With HSE06, we obtain for BeAlF$_{5}$ in #85 a computed band gap of 10.80 eV.
With HSE06, we obtain for Gd$_{3}$Bi$_{2}$O$_{8}$ in #8 a computed band gap of 0.69 eV.
Calculations on Ag$_{6}$Mn$_{5}$AuF$_{36}$ in #2 with r²SCAN+U yield a computed band gap of 0.27 eV.
With r²SCAN+rVV10, we obtain for Sn$_{2}$RuTe$_{2}$ in #4 a computed band gap of 0.46 eV.
With r²SCAN, we obtain for Li$_{31}$MnPO$_{7}$Cl$_{16}$ in #99 a computed band gap of 2.59 eV.
With r²SCAN+U, we obtain for Ca4Ni4MnO3(PO4)(P2O7)3 in P1 a computed band gap of 2.27 eV.
Calculations on Ca$_{12}$HgPb$_{3}$Sn$_{4}$As$_{6}$Se$_{10}$ in #164 with HSE06 yield a computed band gap of 0.00 eV.
With r²SCAN+U, we obtain for Ga$_{3}$CrO$_{6}$ in #11 a computed band gap of 2.65 eV.
With DD-r²SCANH with spin-orbit coupling, we obtain for BiSiS$_{3}$ in #148 a computed band gap of 1.38 eV.
Calculations on BaHgTe$_{2}$ in #140 with G0W0 with spin-orbit coupling yield a computed band gap of 1.04 eV.
With HSE06, we obtain for NaNiVO$_{4}$ in #91 a computed band gap of 4.11 eV.
Calculations on Sr$_{23}$CePoTe$_{7}$O$_{48}$ in #2 with r²SCANh yield a computed band gap of 1.54 eV.
With HSE06, we obtain for Li$_{2}$UN$_{2}$ in #164 a computed band gap of 1.48 eV.
Calculations on Sr$_{2}$Al$_{2}$Ge$_{2}$Te in #166 with HSE06 yield a computed band gap of 0.10 eV.
Calculations on HfRe$_{2}$N$_{6}$ in #15 with HSE06 yield a computed band gap of 1.86 eV.
Calculations on Lu$_{3}$ScO$_{6}$ in #148 with HSE06 yield a computed band gap of 6.11 eV.